Formula, Case, Method, Remark, "Segregation energy, E(La at site) − E(La at slab centre) [eV per La]"
I41/amd TiO2 (anatase) as a freestanding (101) slab 6 cation layers thick, "2×1 cell, bare, 2 La on Ti sites and 1 O vacancy per 39 Å² cell, dopants in the outermost cation layer", r²SCAN+rVV10, this method missed its lab check, -0.262